Simulation summary

When a Zn atom (bonded to 3 O; 3.46 Å from the defect) at an O vacancy (charge +2; the missing O was bonded to 2 Ga and 1 Zn; nearest metals Ga at 2.3 Å, Zn at 2.4 Å, Ga at 2.4 Å, Ga at 3.1 Å and In at 3.5 Å) in a-InGaZnO4 is calculated with HSE06 on r2SCAN geometries (remark: such values missed their lab check; a learned potential made the glass), the quadrupole coupling C_Q of ⁶⁷Zn is 51.4 MHz.